compound & case & method & minimum adsorbate–surface Cl–Co distance [angstrom] \\
\hline
atomic Cl adsorbed on Co/Si-terminated CoSi(100) precovered with 0.6 iPr-dad per nm² & 1.56 nm² cell, iPr-dad: 1,4-diisopropyl-1,4-diazabutadiene & rev-vdW-DF2 & 2.22 \\